DFT results

With rev-vdW-DF2, we obtain for monoclinic P2S3Sb4Te in Cm a heat of formation of -0.2 eV atom⁻¹.

Calculations on monoclinic FLaO4Te in C2/m with DFT-LDA (remark: doubtful: it includes the strain energy of another functional's geometry) yield a heat of formation of -2.4 eV atom⁻¹.